- YGaGe (P2/m, no. 10), superlattice with 1/1 periodicity: vdW-DF-C09 calculated bandgap 0.00 eV
- AgCu (Cmmm, no. 65): PET-OMat-S (machine-learned potential) atomic volume 14.8 A^3/atom
- ZrTiGaC (Pm, no. 6), superlattice with 1/1 periodicity: HSE06 electronic DOS in a window of about ±0.4 eV centered on the Fermi energy 0.295 states/eV per atom
- TaCo₂ (Fd3̄m, no. 227): LDA net spin moment 0.00 μ_B/atom
- Y2SnGe (Amm2), 1 + 1 superlattice: PBEsol electronic DOS in a window of about ±0.4 eV centered on the Fermi energy 0.527 states/eV per atom, modulus of rigidity (Hill average) 47.35 GPa, Hill-averaged Young's modulus 118.3 GPa, highest phonon frequency at q = 0 for the cell used in the calculation 197.7 1/cm, ν_VRH 0.249, v_L (polycrystal) 4.743 km s⁻¹
- Zn₂Cd₂SeTe₃ (R3m, no. 160), superlattice with 2/2 periodicity: Stillinger-Weber (force field) C44 20.87 GPa, highest phonon frequency at q = 0 for the cell used in the calculation 292.5 1/cm, ν_VRH 0.303, v_L (polycrystal) 3.761 km s⁻¹, S-wave velocity of the polycrystalline material 1.999 km s⁻¹, θ_D from elastic constants 215.1 K
- Ca₂Pt₂Cd (Immm, no. 71): r2SCAN calculated density 8.688 g/cm3, mean nearest-neighbor separation 2.816 angstrom, a-axis length 4.432 angstrom, unit-cell parameter b 5.891 angstrom, c-axis length 8.532 angstrom, avg. distance from Cd to its 4 NNs 2.746 angstrom
- ZrNiGe (Pnma): HSE06 enthalpy of formation -0.88 eV atom⁻¹
- Cr₆CuPt (P4̄m2, no. 115), superlattice with 2/2 periodicity: SevenNet-0 (machine-learned potential) incompressibility 252 GPa
- TaNbN₂ (Pmma, no. 51), superlattice with 1/1 periodicity: r2SCAN enthalpy of formation -1.28 eV atom⁻¹
- Nb₃V₃Ru₂ (C2/m, no. 12), superlattice with 2/2 periodicity: r2SCAN electronic DOS in a window of about ±0.4 eV centered on the Fermi energy 0.672 states/eV per atom
- CrFeIrPt (Pmm2), 1 + 1 superlattice: MACE-MPA-0 (machine-learned potential) (remark: not the ground state) modulus of rigidity (Hill average) 108.9 GPa, Hill-averaged Young's modulus 277.5 GPa, ν_VRH 0.274, v_L (polycrystal) 4.804 km s⁻¹, S-wave velocity of the polycrystalline material 2.680 km s⁻¹, θ_D from elastic constants 372.6 K